Q: What does DFT (r2SCAN) give for Dy2O3 in Ia-3 (at 300 K)?
A: The lattice thermal conductivity is 13 W/(m K), the isotopically pure lattice thermal conductivity is 13 W/(m K), the lattice thermal conductivity in 100 nm grains is 5.9 W/(m K), the lattice thermal diffusivity is 5.7 mm²/s, the isochoric heat capacity is 2.27 MJ/(m³ K) and the heat capacity weighted anharmonic linewidth percent of frequency is 1.3.

Task: estimate the r²SCAN+rVV10 result for Ta2AlC (0001) on MgIn2S4 (100).
Answer: interface dipole 1.12 eV

Q: What does r²SCAN+U+rVV10 shifted to the HSE06 gap give for orthorhombic K2NiI2Br2 in Fmmm?
A: The computed onset above band gap is 0.30 eV and the efficiency of an ideal solar cell 0.5 μm thick by direct absorption is 13.1 %.

Task: estimate the r²SCAN + SOC result for monoclinic MnCoZn4 in C2/m.
Answer: orbital moments (spins along [−0.12 0.01 1], Mn) 0.005 μB, orbital moments (spins along [−0.12 0.01 1], Co) 0.088 μB, orbital moments (spins along [0.82 −0.78 1], Mn) 0.017 μB and orbital moments (spins along [0.82 −0.78 1], Co) 0.082 μB

Task: estimate the r²SCAN+rVV10 result for orthorhombic Cs2MnVSe4 in Fddd.
Answer: net moment 0.00 μB per atom

Task: estimate the DFT (r2SCAN) result for tetragonal La4PtZn3 in P4/mmm.
Answer: field gradient Vzz (Pt) -6.25 ×10²¹ V/m² and field gradient's asymmetry (Pt) 0.00

Q: What does hybrid DFT (HSE06) give for interstitial Te in Cd5TeS4 in I-4m2?
A: The transition level above valence band (+2/0) is 0.37 eV and the transition level below conduction band (+2/0) is 1.01 eV.

Task: estimate the r²SCAN + SOC result for rhombohedral Y2Co17H3 in R-3m.
Answer: magnetic anisotropy constant 0.79 MJ/m³, magnetic anisotropy energy 0.070 meV per magnetic atom, magnetic anisotropy field 1.5 T, magnetic hardness parameter 0.76 and bound on the energy product 346 kJ/m³

Q: What does r²SCAN+rVV10 and r²SCAN give for tetragonal ordered AgIn0.5Al0.5Se2 in I-4?
A: The hole polaron mass is 0.80 m_e.

Task: estimate the r²SCAN+rVV10 with HSE06 band edges result for orthorhombic CsPbBr3 (010)/monoclinic Al2O3 (100) (remark: this method missed its lab check).
Answer: conduction offset (film less substrate) -2.46 eV

Q: What does DFT (r2SCAN) give for the 197Au Mössbauer spectrum of Cu2AuGa in I-4m2?
A: The quadrupole splitting (Au) is -0.12 mm/s, the field gradient Vzz (Au) is -1.09 ×10²¹ V/m² and the field gradient's asymmetry (Au) is 0.00.

Q: What does DFT (r2SCAN) give for Ca3Sc2Ge3O12 in Ia-3d (at 600 K)?
A: The four phonon percent of heat carrying phonons scattering is 8 and the tunnelling percent of conductivity is 36.

Task: estimate the r²SCAN+rVV10 shifted to the HSE06 gap result for TlBiSeCl2 in Cmcm.
Answer: direct absorption at 589 nm 57 per μm

Task: estimate the r²SCAN+rVV10 result for a vertical SnSb2Te4/PbI2 heterostructure of monolayers.
Answer: interface dipole 0.05 eV

Task: estimate the r²SCAN shifted to the HSE06 gap result for Pb2NiPaS5 in Cmc21.
Answer: onset of direct absorption at 10 per μm 1.82 eV

Q: What does DFT (r2SCAN) give for tetragonal Ca2Rh3PtSb4 in P-4m2?
A: The field gradient Vzz (Pt) is 4.31 ×10²¹ V/m² and the field gradient's asymmetry (Pt) is 0.00.

Q: What does r²SCAN + SOC give for triclinic ZnTaO3 in P-1?
A: The undoped conductivity over relaxation time (900 K) is 2.6e-05 ×10¹⁸ per Ω m s.

Task: estimate the DFT (r2SCAN) result for trigonal AgPdIrO6 in P-31c.
Answer: Curie temperature 38 K, mean field temperature 59 K and Curie Weiss temperature 59 K

Q: What does DFT (r2SCAN) give for rhombohedral Mg2InN in R-3m?
A: The daylight through a 10 nm film is 39 %.

Task: estimate the DFT (r2SCAN) result for TaNbAu2 in Cmm2.
Answer: field gradient's asymmetry (Ta) 0.39 and field gradient's asymmetry (Nb) 0.09

Q: What does r²SCAN with HSE06's shift give for a-Ga–Se (9 at.% Ga and 91 at.% Se)?
A: The computed Tauc gap is 1.432 eV.

Task: estimate the r²SCAN+rVV10 with HSE06 band edges result for F on O's site in C7H7LiO4 in P21/c (site 4e at 0.07 0.14 0.79, in equilibrium with the phases into which the crystal would decompose).
Answer: formation energy with Fermi level at valence band top (charge +1) -0.31 eV

Q: What does DFT (r2SCAN) give for the 193Ir Mössbauer spectrum of ZrRhIrSn in I-4m2?
A: The quadrupole splitting (Ir) is -1.43 mm/s, the field gradient Vzz (Ir) is -9.28 ×10²¹ V/m² and the field gradient's asymmetry (Ir) is 0.00.

Q: What does r²SCAN+rVV10 give for the 197Au Mössbauer spectrum of Au2SeCl6 in C2/c?
A: The quadrupole splitting (Au) is -3.19 mm/s, the field gradient Vzz (Au) is -29.9 ×10²¹ V/m² and the field gradient's asymmetry (Au) is 0.20.

Task: estimate the r²SCAN with HSE06 band edges result for interstitial Ca in Ca2Ti3O8 in C2/m (in the growth that favours it most) (remark: further charges may be stable).
Answer: formation energy with Fermi level at valence band top (charge +1) -1.38 eV

Task: estimate the r²SCAN+U+rVV10 result for triclinic MnAuBr4 in P-1.
Answer: mean Bader charge (Mn) 1.34 e, mean Bader charge (Au) 0.46 e and mean Bader charge (Br) -0.45 e

Task: estimate the HSE06 + SOC result for monoclinic FeRuTe4 in P2/m.
Answer: undoped Seebeck coefficient (600 K) 260 μV/K and undoped Seebeck coefficient (900 K) 182 μV/K

Task: estimate the r²SCAN + SOC result for orthorhombic BaLaAgSeS2 in Cmcm.
Answer: undoped conductivity over relaxation time (a, 900 K) 2.5e-05 ×10¹⁸ per Ω m s, undoped conductivity over relaxation time (b, 900 K) 9.6e-06 ×10¹⁸ per Ω m s and undoped conductivity over relaxation time (c, 900 K) 1.3e-05 ×10¹⁸ per Ω m s

Q: What does r²SCAN+U give for monoclinic PbCo(PO4)2 in C2/m?
A: The sizes of spin moments (with spin-orbit coupling, Co) is 2.59 μB.

Q: What does DFT (r2SCAN) give for trigonal La3Pd9PtB2 in P-3m1?
A: The field gradient Vzz (Pt) is -30.5 ×10²¹ V/m² and the field gradient's asymmetry (Pt) is 0.00.

Q: What does GW (G0W0 from r²SCAN) give for tetragonal AgHg2AlSe4 in I-42m?
A: The computed band gap is 1.10 eV.

Task: estimate the DFT (r2SCAN) result for tetragonal La2Rh2Au in P4/mbm.
Answer: field gradient's asymmetry (La) 0.73